DFT results

Within scalar-relativistic r2SCAN, an isolated system of one neutral antimony atom and one neutral tantalum atom (lowest state found, V(r)/(Z_1Z_2e²/4πε_0r)) (remark: not checked against measurements) is found to have a φ(r = 0.4 Å) of 0.0610, a φ(r = 0.45 Å) of 0.0473, a φ(r = 0.5 Å) of 0.0374, a φ(r = 0.6 Å) of 0.0244, a φ(r = 0.7 Å) of 0.0163 and a φ(r = 0.8 Å) of 0.0109.